| compound | case | functional | remark | result |
|---|---|---|---|---|
| clean (001) surface of C54-TiSi$_{2}$ | reaction C3H9Si* + H2O → C3H10OSi + H* at a full inhibitor layer of (dimethylamino)trimethylsilane (bound by SiMe3(NMe2) → SiC3H9* + C2H6N*; 1.3 per nm²), 1.57 nm² surface unit cell, gas-phase pressure of 10 Pa | transition-state theory on rev-vdW-DF2//r2SCAN+rVV10 | r2SCAN+rVV10 missed its lab check on layers' densities and losses; a higher saddle may lie on the way; the slab has a lower form | Arrhenius activation energy for reaction from the adsorbed state (250 °C) 0.35 eV; log10[k(250 °C)/s⁻¹] for the adsorbed precursor state reacting 8.5; log10 of the reaction probability at 250 °C -1.9 |
| a-Si$_{3}$N$_{4}$ surface at coverages of 4.3 nm⁻² for F and 4.3 nm⁻² for NH | reaction N-H* + MoF6 → N-MoF5* + HF, 1.16 nm² surface unit cell, gas-phase pressure of 10 Pa | transition-state theory on r2SCAN+rVV10 | this method missed its lab check on sticking probabilities; its edge-sharing tetrahedra may be unusually reactive; one patch of a glass that a learned potential made; the slab has a lower form; with estimated vibrations | Arrhenius activation energy for reaction from the adsorbed state (250 °C) 0.94 eV; log10(ν / s⁻¹) of the reaction out of the adsorbed state at 250 °C 13.5; log10[k(250 °C)/s⁻¹] for the adsorbed precursor state reacting 4.5; log10 of the backward rate constant (s⁻¹) at 250 °C 5.1; log10 of the reaction probability at 250 °C -8.2 |
| methylated amorphous SiO2 (a model of SiOCH), with 2.8 Si-CH3 and 1.4 OH per nm² | reaction O-H* + Ru(dmpd)2 → O-Ru(dmpd)* + Hdmpd (Ru(dmpd)2 = bis(2,4-dimethylpentadienyl)ruthenium), 1.45 nm² cell, gas at 10 Pa | transition-state theory on rev-vdW-DF2//r2SCAN+rVV10 | this method missed its lab check on sticking probabilities; one patch of a glass that a learned potential made; the saddle may be that of another motion; the slab may have a lower form | Arrhenius activation energy for reaction from the adsorbed state (250 °C) 1.24 eV; log10[k(250 °C)/s⁻¹] for the adsorbed precursor state reacting 1.6; log10 of the backward rate constant (s⁻¹) at 250 °C 4.4; log10 of the reaction probability at 250 °C -10.2 |
| a-Al$_{2}$O$_{3}$ (7.2 OH/nm²) | reaction O-H* + CoCp2 → O-Co(C5H5)* + CpH (CoCp2 = bis(cyclopentadienyl)cobalt), 1.11 nm² surface unit cell, gas-phase pressure of 10 Pa | transition-state theory on HSE06-D3(BJ)//r2SCAN+rVV10 | r2SCAN+rVV10 missed its lab check on sticking probabilities; a spin crossing wasn't calculated; its electronic state is in doubt; one patch of a glass that a learned potential made; the slab has a lower form | Arrhenius activation energy for reaction from the adsorbed state (250 °C) 1.28 eV; log10[k(250 °C)/s⁻¹] for the adsorbed precursor state reacting 0.3; log10 of the backward rate constant (s⁻¹) at 250 °C 12.2; log10 of the reaction probability at 250 °C -8.7 |
| bare TiN(100) | reaction MoOCl4 → MoOCl3* + Cl*, 1.16 nm² cell, gas at 10 Pa | transition-state theory on optB88-vdW//r2SCAN+rVV10 | r2SCAN+rVV10 missed its lab check on sticking probabilities; other bonds change too; the adsorbed molecule has a nearly broken bond | Arrhenius activation energy for reaction from the adsorbed state (250 °C) 0.56 eV; log10[k(250 °C)/s⁻¹] for the adsorbed precursor state reacting 7.2; log10 of the site-normalized forward reaction rate in s⁻¹ at 250 °C, treating the reaction as irreversible 4.2 |
| pristine W(110) | reaction HfCp2Me2 → Hf(C5H5)2Me* + Me* (HfCp2Me2 = bis(cyclopentadienyl)dimethylhafnium) at a full inhibitor layer of pyridine (bound by pyridine → C5H4N* + ½ H2; 4.7 per nm²), 1.48 nm² surface unit cell, gas-phase pressure of 10 Pa | transition-state theory on optB88-vdW//r2SCAN+rVV10 | not checked against measurements; a higher saddle may lie on the way; the reference layer relaxed to a lower form; with estimated vibrations | Arrhenius activation energy for reaction from the adsorbed state (250 °C) 3.03 eV; log10[k(250 °C)/s⁻¹] for the adsorbed precursor state reacting -19.1; log10 of the backward rate constant (s⁻¹) at 250 °C -5.2; log10 of the reaction probability at 250 °C -30.1 |
| wurtzite CoO(0001) with 5.7 bridging OH per nm² (a model of cobalt's native oxide) | reaction Ru(EtCp)2 → C14H17Ru* + H* (by C-H scission, and then H2O leaves to the gas; Ru(EtCp)2 = bis(ethylcyclopentadienyl)ruthenium) at a full inhibitor layer of acetylacetone (enol) (bound by Hacac + OH* → C5H7O2* + H2O; 2.8 per nm²), less one molecule per cell,, 1.40 nm² cell, gas at 10 Pa | transition-state theory on rev-vdW-DF2//r2SCAN+rVV10 | not checked against measurements; an unconfirmed saddle; this method nearly closes the oxide's gap; with estimated vibrations | Arrhenius activation energy for reaction from the adsorbed state (250 °C) 1.12 eV; log10[k(250 °C)/s⁻¹] for the adsorbed precursor state reacting 2.1; log10 of the backward rate constant (s⁻¹) at 250 °C 12.1; log10 of the reaction probability at 250 °C -11.3 |
| a-TiO$_{2}$ (4.1 OH/nm²) | reaction Ru(PhEt)(Et-chd) → Ru(PhEt)* + Et-chd (Ru(PhEt)(Et-chd) = (1-ethyl-1,4-cyclohexadiene)(ethylbenzene)ruthenium), 1.46 nm² surface unit cell, gas-phase pressure of 10 Pa | transition-state theory on HSE06-D3(BJ)//r2SCAN+rVV10 | r2SCAN+rVV10 missed its lab check on sticking probabilities; a higher saddle may lie on the way; a lower path may exist; an upper limit; crowded by its periodic images; its electronic state is in doubt; may be too low, as electrons probably enter the slab's coarsely sampled conduction band; one patch of a glass that a learned potential made | Arrhenius activation energy for reaction from the adsorbed state (250 °C) 1.54 eV; log10[k(250 °C)/s⁻¹] for the adsorbed precursor state reacting -2.0 |
| a-Ta$_{2}$O$_{5}$ (4.7 OH/nm²) | reaction O-H* + Hf(MeCp)2Me(OMe) → O-Hf(MeCp)2(OMe)* + CH4 (Hf(MeCp)2Me(OMe) = methoxo(methyl)bis(methylcyclopentadienyl)hafnium), 1.27 nm² surface unit cell, gas-phase pressure of 10 Pa | transition-state theory on ωB97M-V//r2SCAN+rVV10 | r2SCAN+rVV10 missed its lab check on sticking probabilities; one patch of a glass that a learned potential made; the adsorbed molecule has a nearly broken bond; the slab has a lower form | Arrhenius activation energy for reaction from the adsorbed state (250 °C) 0.63 eV; log10[k(250 °C)/s⁻¹] for the adsorbed precursor state reacting 6.4 |
| model Ru native oxide: disordered RuO$_{2}$ overlayer on Ru(0001), 3.8 OH per nm² | reaction O-[C3H9Si]* + MoCl5 → O-MoCl4* + [C3H9Si]Cl at a full inhibitor layer of (dimethylamino)trimethylsilane (bound by SiMe3(NMe2) + H* → SiC3H9* + C2H7N; 2.5 per nm²), 1.57 nm² surface unit cell, gas-phase pressure of 10 Pa | transition-state theory on r2SCAN+rVV10 | not checked against measurements; from a constrained structure, not a true saddle; one patch of a glass that a learned potential made; other bonds change too; with estimated vibrations | Arrhenius activation energy for reaction from the adsorbed state (400 °C) 2.03 eV; log10(ν / s⁻¹) of the reaction out of the adsorbed state at 400 °C 11.0; log10[k(400 °C)/s⁻¹] for the adsorbed precursor state reacting -4.2; log10 of the backward rate constant (s⁻¹) at 400 °C -11.4; log10 of the reaction probability at 400 °C -16.8 |
| pristine Mo(110) | reaction [C6H5N]H* + Hf(NMe2)4 → [C6H5N]Hf(NMe2)3* + HNMe2 (Hf(NMe2)4 = tetrakis(dimethylamido)hafnium) at a full inhibitor layer of aniline (bound by aniline → C6H6N* + ½ H2; 2.6 per nm²), 1.54 nm² surface unit cell, gas-phase pressure of 10 Pa | transition-state theory on optB88-vdW//r2SCAN+rVV10 | not checked against measurements; with estimated vibrations | Arrhenius activation energy for reaction from the adsorbed state (250 °C) 1.36 eV; log10[k(250 °C)/s⁻¹] for the adsorbed precursor state reacting -4.0; log10 of the backward rate constant (s⁻¹) at 250 °C 1.5; log10 of the reaction probability at 250 °C -14.2 |
| bare Ru(0001) | reaction Ti(NMe2)4 → C8H23N4Ti* + H* (by C-H scission; Ti(NMe2)4 = tetrakis(dimethylamido)titanium) at a full inhibitor layer of (dimethylamino)trimethylsilane (bound by SiMe3(NMe2) → SiC5H14N* + ½ H2; 1.9 per nm²), 1.57 nm² cell, gas at 10 Pa | transition-state theory on r2SCAN+rVV10 | not checked against measurements; the inhibitors move aside, over an unknown barrier; with estimated vibrations | Arrhenius activation energy for reaction from the adsorbed state (250 °C) 1.05 eV; log10(ν / s⁻¹) of the reaction out of the adsorbed state at 250 °C 8.1; log10[k(250 °C)/s⁻¹] for the adsorbed precursor state reacting -2.0; log10 of the backward rate constant (s⁻¹) at 250 °C 7.4; log10 of the reaction probability at 250 °C -15.3 |